otherwise saturated Cl/Si(001)-(2×1) surface, reaction SiH3Cl(g) → SiH2Cl* + H* (dissociative adsorption) at the two atoms of one dimer (bare Si and bare Si), 2.36 nm² cell
functional: HSE06-D3(BJ)//r²SCAN+rVV10 with a ωB97M-V cluster correction
remark: not checked against measurements
energy change on reactant adsorption (adsorbed minus separated): -0.68 eV
ΔE_rxn (separated reactants → product): -2.49 eV

OH/H-terminated Si0.5Ge0.5(100) (OH on Si and H on Ge in each dimer, alternating sides of the row), etch step (*Ge)(*GeH)(*Si)Si(OH) + HF(g) → (*Ge)(*Si)SiF(OH) + *GeH2 (HF breaking the Si-Ge dimer bond), at the Si that starts bonded to O at 1.66, Si at 2.36, Ge at 2.40 and Ge at 2.46 Å, whose 2.46 Å bond breaks, 1.22 nm² cell
functional: r²SCAN+rVV10
remark: not checked against measurements; one random arrangement of the alloy
energy change on adsorption of the intact reactant (negative if bound): -0.67 eV
reaction energy ΔEr (product relative to isolated reactants): -1.52 eV

amorphous SiO2 surface with an OH density of 4.1 nm⁻², reaction O-H* + SiMe3(NMe2) → O-SiMe3* + HNMe2 (first ligand exchange), 1.45 nm² cell
functional: r²SCAN+rVV10
remark: not checked against measurements; one patch of a glass that a learned potential made
energy of adsorption before reaction, with negative values for bound states: -1.01 eV
energy change on going from the separated reactants to the separated products: -0.99 eV
reaction energy for the lowest-energy site found, between separated reactants and separated products: -1.06 eV
ΔE_rxn from the separated reactants to the adsorbed products, prior to desorption: -1.50 eV
energy needed to release the adsorbed product into the gas phase: 0.51 eV

4H-SiC(0001), with one H on each top Si atom, etch step (*C)3SiH + Br(g) → (*C)3Si• + HBr(g) (Br• taking H), 0.98 nm² cell
functional: HSE06-D3(BJ)//r²SCAN+rVV10 with a CCSD(T) cluster correction
remark: not checked against measurements; on the hexagonally stacked one of this polytype's two terraces; without the halogen atom's spin-orbit coupling
energy change on adsorption of the intact reactant (negative if bound): -0.28 eV
ΣE(isolated products) − ΣE(isolated reactants): 0.19 eV